Simulation summary

At the r²SCAN level, Zr4RhAg (Cmmm, No. 65) shows an ε″ (interband, 3 eV) of 14 and an ε″ (interband, 5 eV) of 10.